Calculated properties

When TaVH (Cm) (+1.5% biaxial strain in the (001) plane, other dimensions held) is calculated with DFT (PBEsol), the density of states within about 0.2 eV of the Fermi level is 0.640 states/eV per atom, the mean Fermi velocity is 4.364 10⁵ m/s, the energy relative to the unstrained cell is 6.330 meV/atom and the mean in-plane stress, positive in tension is 6.403 GPa.
We ran DFT (PBE) on intermetallic PtCu (#141) (on the lattice of NiCu) and found that its density of states within about 0.2 eV of the Fermi level is 0.647 states/eV per atom, its mean Fermi velocity is 3.451 10⁵ m/s, its Drude plasma energy (mean over directions) is 5.109 eV, its Drude plasma energy (in the basal plane) is 4.969 eV, its Drude plasma energy (along c) is 5.379 eV and its resistivity times mean free path, ρλ (mean over directions) is 10.34 10⁻¹⁶ Ω m².
When AlGeNTi (#187) (at 6 GPa) is calculated with DFT (LDA), the density of states within about 0.2 eV of the Fermi level is 0.269 states/eV per atom.
We ran PBE+D3(BJ) on Mo<sub>3</sub>SeTe<sub>7</sub>W (#6) and found that its density of states within about 0.4 eV of the Fermi level is 0.344 states/eV per atom.
We ran DFT (r2SCAN) on the yttrium aluminum nitride Y<sub>2</sub>AlN<sub>3</sub> (#12) and found that its density is 5.250 g/cm³, its mean distance to the nearest neighbour is 2.174 Å, its lattice constant a is 10.47 Å, its lattice constant b is 4.735 Å, its lattice constant c is 6.621 Å and its β of the conventional cell is 108.0 °.
We ran PBE+D3(BJ) on ordered MoSe<sub>1.25</sub>Te<sub>0.75</sub> (#156) and found that its volume is 21.2 Å³/atom.
When ordered Li<sub>0.8</sub>Na<sub>0.2</sub>F (#139) is calculated with DFT (PBEsol), the mean electron effective mass is 0.83 m_e.
When a sheet of HfMoS4 (+0.75% biaxial strain in its plane) is calculated with DFT (r2SCAN), the density of states within about 0.2 eV of the Fermi level is 0.460 states/eV per atom.